Calculations on Bi on Al's site in α-Al2O3 (R-3c) (charge +1, spin 1/2, about C3 symmetry, nucleus: Al with 6 O at 1.82 to 2.00 Å, 3.43 Å from the atom with the most spin, mean of 3 alike) with HSE yield a ²⁷Al nuclear quadrupole coupling constant (NQCC) of -4.66 MHz, an asymmetry parameter of the electric-field-gradient (EFG) tensor of 0.52, a Voronoi atomic spin population ρ of -0.001 electrons and a spin-up minus spin-down p occupation in the atom's PAW sphere of -0.001 electrons.

Calculations on Al on Mg's site next to a vacancy of Mg in MgO (Fm-3m) (charge 0, spin 1/2, about Cs symmetry, nucleus: Al with 6 O at 1.91 to 2.06 Å, part of the defect, 3.58 Å from the atom with the most spin) with DD-PBE0 on HSE06 geometries (remark: HSE06, which gave the structure, may spread the hole too far; its structure isn't quite that of the measured centre) yield a ²⁷Al nuclear quadrupole coupling constant (NQCC) of -2.13 MHz and a Voronoi atomic spin population ρ of 0.000 electrons.